{"formula": "Sc4Bi3Se", "sg": "Cmmm", "xc": "r2SCAN+rVV10", "remark": "metallic, and in good metals electrons carry most of the heat", "κ_e at room temperature (Wiedemann–Franz, r2SCAN) [W/mK]": 23, "K/G": 1.67, "P-wave velocity V_P [km s⁻¹]": 4.15, "transverse elastic wave velocity v_t [km s⁻¹]": 2.39, "v_m [km s⁻¹]": 2.65, "Debye temp. [K]": 270, "κ_min [W/mK]": 0.58}
{"formula": "Tm2Ni2Sn", "sg": "P4/mbm", "xc": "DFT-r2SCAN", "remark": "metallic, and in good metals electrons carry most of the heat", "electronic thermal conductivity from the Wiedemann–Franz law at room temperature [W/mK]": 29, "K/G": 2.44, "P-wave velocity V_P [km s⁻¹]": 3.89, "transverse elastic wave velocity v_t [km s⁻¹]": 2.01, "v_m [km s⁻¹]": 2.25, "Debye temp. [K]": 252, "κ_min [W/mK]": 0.62}
{"formula": "Pt3Te2", "sg": "R32", "xc": "DFT-r2SCAN", "remark": "metallic, and in good metals electrons carry most of the heat", "electronic thermal conductivity from the Wiedemann–Franz law at room temperature [W/mK]": 35, "K/G": 3.13, "P-wave velocity V_P [km s⁻¹]": 3.58, "transverse elastic wave velocity v_t [km s⁻¹]": 1.69, "v_m [km s⁻¹]": 1.91, "Debye temp. [K]": 205, "κ_min [W/mK]": 0.50}
{"formula": "VMo2B2", "sg": "P4/mbm", "xc": "DFT-r2SCAN", "remark": "metallic, and in good metals electrons carry most of the heat", "electronic thermal conductivity from the Wiedemann–Franz law at room temperature [W/mK]": 30, "K/G": 1.47, "P-wave velocity V_P [km s⁻¹]": 8.47, "transverse elastic wave velocity v_t [km s⁻¹]": 5.05, "v_m [km s⁻¹]": 5.59, "Debye temp. [K]": 753, "κ_min [W/mK]": 2.1}
{"formula": "Rh7Pt", "sg": "Fm-3m", "xc": "DFT-r2SCAN", "remark": "metallic, and in good metals electrons carry most of the heat", "electronic thermal conductivity from the Wiedemann–Franz law at room temperature [W/mK]": 120, "K/G": 1.85, "P-wave velocity V_P [km s⁻¹]": 5.97, "transverse elastic wave velocity v_t [km s⁻¹]": 3.35, "v_m [km s⁻¹]": 3.72, "Debye temp. [K]": 461, "κ_min [W/mK]": 1.2}
{"formula": "Ti10Si3As3", "sg": "P-62m", "xc": "DFT-r2SCAN", "remark": "metallic, and in good metals electrons carry most of the heat", "electronic thermal conductivity from the Wiedemann–Franz law at room temperature [W/mK]": 10, "K/G": 1.93, "P-wave velocity V_P [km s⁻¹]": 6.76, "transverse elastic wave velocity v_t [km s⁻¹]": 3.74, "v_m [km s⁻¹]": 4.17, "Debye temp. [K]": 497, "κ_min [W/mK]": 1.3}
{"formula": "BaGe6", "sg": "Cmcm", "xc": "DFT-r2SCAN", "remark": "metallic, and in good metals electrons carry most of the heat", "electronic thermal conductivity from the Wiedemann–Franz law at room temperature [W/mK]": 18, "K/G": 1.46, "P-wave velocity V_P [km s⁻¹]": 4.26, "transverse elastic wave velocity v_t [km s⁻¹]": 2.55, "v_m [km s⁻¹]": 2.82, "Debye temp. [K]": 295, "κ_min [W/mK]": 0.64}
{"formula": "Ta3W2Mo", "sg": "P4/mmm", "xc": "DFT-r2SCAN", "remark": "metallic, and in good metals electrons carry most of the heat", "electronic thermal conductivity from the Wiedemann–Franz law at room temperature [W/mK]": 100, "K/G": 3.39, "P-wave velocity V_P [km s⁻¹]": 4.59, "transverse elastic wave velocity v_t [km s⁻¹]": 2.11, "v_m [km s⁻¹]": 2.38, "Debye temp. [K]": 277, "κ_min [W/mK]": 0.75}
{"formula": "TaIr3Al2", "sg": "P4/mmm", "xc": "DFT-r2SCAN", "remark": "metallic, and in good metals electrons carry most of the heat", "electronic thermal conductivity from the Wiedemann–Franz law at room temperature [W/mK]": 130, "K/G": 1.81, "P-wave velocity V_P [km s⁻¹]": 5.44, "transverse elastic wave velocity v_t [km s⁻¹]": 3.06, "v_m [km s⁻¹]": 3.41, "Debye temp. [K]": 419, "κ_min [W/mK]": 1.1}
{"formula": "BaMn2Ge2", "sg": "I4/mmm", "xc": "DFT-r2SCAN", "remark": "metallic, and in good metals electrons carry most of the heat", "PBEsol Wiedemann-Franz electronic thermal conductivity κ_el at room temperature [W/mK]": 9.3, "K/G": 1.24, "P-wave velocity V_P [km s⁻¹]": 4.48, "transverse elastic wave velocity v_t [km s⁻¹]": 2.79, "v_m [km s⁻¹]": 3.08, "Debye temp. [K]": 327, "κ_min [W/mK]": 0.71}
{"formula": "Sr2MgZn7", "sg": "P-4m2", "xc": "DFT-r2SCAN", "remark": "metallic, and in good metals electrons carry most of the heat", "electronic thermal conductivity from the Wiedemann–Franz law at room temperature [W/mK]": 35, "K/G": 2.21, "P-wave velocity V_P [km s⁻¹]": 3.95, "transverse elastic wave velocity v_t [km s⁻¹]": 2.10, "v_m [km s⁻¹]": 2.34, "Debye temp. [K]": 253, "κ_min [W/mK]": 0.60}
{"formula": "Hf8C2N3", "sg": "C2/m", "xc": "DFT-r2SCAN", "remark": "metallic, and in good metals electrons carry most of the heat", "electronic thermal conductivity from the Wiedemann–Franz law at room temperature [W/mK]": 14, "K/G": 1.80, "P-wave velocity V_P [km s⁻¹]": 5.17, "transverse elastic wave velocity v_t [km s⁻¹]": 2.92, "v_m [km s⁻¹]": 3.25, "Debye temp. [K]": 396, "κ_min [W/mK]": 1.0}